Simulation summary

Within PBEsol, a neutral O vacancy (2-fold site) in BaPbZr2O6 in Pmm2 (30-atom cell, from the pure elements) is found to have a formation energy E_f of 5.1 eV.
Neutral antisite lithium on the palladium sublattice in cubic LiPd2Sb in #225 (32-atom simulation cell, with respect to the elemental phases) was studied in r2SCAN (remark: doubtful: it includes the strain energy of another functional's geometry), where its formation energy E_f equals -0.2 eV.
A neutral germanium vacancy defect (site 2 of 5) in orthorhombic ordered Ge0.875Si0.125 in #38 (Ge-rich limit, 32-atom supercell) was studied in PBEsol, where its formation energy E_f equals 2.4 eV.
A neutral antimony vacancy defect (site 1 of 6) in triclinic Sb6SeTe8 in #1 (30-atom simulation cell, with respect to the elemental phases) was studied in PBEsol+D3(BJ) (remark: doubtful: it includes the strain energy of another functional's geometry), where its formation energy E_f equals 1.8 eV.
Within PET-OMat-S (machine-learned potential), neutral antisite carbon on the silicon sublattice in 2H-silicon carbide in #186 (C-rich limit, 36-atom supercell) is found to have a formation energy E_f of 3.0 eV.
The neutral hydrogen interstitial in rock salt rubidium bromide (Br-rich limit, 32-atom supercell) was studied in PBE, where its formation energy E_f equals 2.5 eV.
Within PBE, a neutral native carbon interstitial in orthorhombic HfZrCN in #31 (32-atom simulation cell, with respect to the elemental phases) is found to have a formation energy E_f of 3.0 eV.
Within r2SCAN, a neutral gallium vacancy defect in a sheet of ordered In0.5Ga0.5S (36-atom simulation cell, with respect to the elemental phases) is found to have a formation energy E_f of 2.8 eV.